Q: What does HSE06@PBE give for tetragonal BaPt2S3 (#92) (+0.8% biaxial strain in the (001) plane)?
A: The theoretical minimum direct energy gap is 2.294 eV.